Simulation summary

PBEsol (partly with r²SCAN force constants) + T-matrix and Boltzmann transport run on 4H-SiC [P63mc], Fe on C's site, 4H polytype, quasi-cubic (k) C site, charge +1, 1 unpaired electron, Fe relaxed off the site, like an interstitial beside a vacancy, no free-carrier scattering, averaged over directions (remark: the same calculation in r2SCAN missed its lab check on dopants that give free carriers; the defect's scattering is probably a little low; leaves out scattering by the defect's spin or reorientation; may not be converged in the phonon mesh; from a small supercell, whose images affect the defect strongly) finished: lattice thermal conductivity at 300 K (1e17 defects/cm³) = 420 W/(m K), lattice thermal conductivity at 300 K (1e18 defects/cm³) = 386 W/(m K), lattice thermal conductivity at 300 K (1e19 defects/cm³) = 268 W/(m K), lattice thermal conductivity at 300 K (1e20 defects/cm³) = 120 W/(m K)
DD-r²SCAN run on c-indium oxide, (Ga_In–Mo_In) defect complex, global-minimum configuration found for each charge state (remark: the supercell may bias an open shell's anisotropy; not checked against measurements) finished: slope of the formation energy with tensile biaxial strain in the (001) plane (charge +2, Fermi level at the valence band top, minimum over orientations) = 100 meV/%, slope of the formation energy with tensile biaxial strain in the (001) plane (charge +2, Fermi level at the valence band top, maximum over orientations) = 141 meV/%, slope of the formation energy with tensile strain under uniaxial stress along [110] (charge +2, Fermi level at the valence band top, minimum over orientations) = 16 meV/%, slope of the formation energy with tensile strain under uniaxial stress along [110] (charge +2, Fermi level at the valence band top, maximum over orientations) = 60 meV/%